DFT results

| Compound | Space group | Method | Ti 3d projected DOS at the Fermi level (states/eV per Ti atom) | Ta 5d projected DOS at the Fermi level (states/eV per Ta atom) | Pt 5d projected DOS at the Fermi level (states/eV per Pt atom) |
|---|---|---|---|---|---|
| Pt₂TaTi | P4/mmm | r2SCAN | 0.95 | 0.99 | 0.24 |